Calculated properties

formula	symmetry	system	functional	density of states within about 0.2 eV of the Fermi energy [states/eV per atom]	mean Fermi velocity ⟨v_F⟩ [10⁵ m/s]	strain energy [meV/atom]	σ_uniaxial (tensile > 0) [GPa]
fluorite-type PtAl2	Fm-3m, #225	+1.2% [111] uniaxial strain	HSE06	0.337	11.71	1.498	2.111